First-principles data

SnGe₅C₂ (P3m1); MACE-MPA-0 (machine-learned potential) (remark: doubtful: it includes the strain energy of another functional's geometry); E_form: 0.45 eV atom⁻¹
InGaAlSb₃ (P6₃mc); PET-OMat-S (machine-learned potential); single-crystal elastic constant C44: 19.71 GPa; Voigt-Reuss-Hill Poisson ratio ν_VRH: 0.270; hardness (Vickers, empirical estimate): 3.492 GPa; polycrystalline longitudinal sound velocity: 3.849 km s⁻¹; transverse sound velocity vt of the polycrystalline aggregate: 2.161 km s⁻¹; elastic-constant Debye temperature TD: 225.0 K
SrTiO₃ (STO) (Amm2); DFT (PBE); lowest zone-center optical phonon frequency (negative if imaginary): -43.57 cm^-1; average high-frequency dielectric constant: 5.923; long-wavelength index of refraction (isotropic average): 2.434 [lab value: SrTiO3 (Pm-3m): refractive index 2.409 (single crystal, at 589 nm, Verneuil boule); SrTiO3 (perovskite, Pm-3m): electronic permittivity 5.2]
Ta₂W₃ (Fmmm), uniaxial strain ε = -1% along [100]; PET-OMat-S (machine-learned potential); volume per atom: 16.9 Å3/atom
Hf3ZrSe8 (P2/m), +0.75% biaxial strain in the (100) plane; HSE06@PBE; computed energy gap: 0.96 eV
HfZr₂N₃ (P3̄m1); PET-MAD-S 1.6 (machine-learned potential); E_form: -1.96 eV atom⁻¹
Fe₆CoPt (Amm2); SCAN; net spin moment: 2.38 μB/atom
ScCu₂InO₄ (P3̄m1), -1% equibiaxial strain in (0001); DFT (PBEsol); lowest zone-center optical phonon frequency (negative if imaginary): 43.83 cm^-1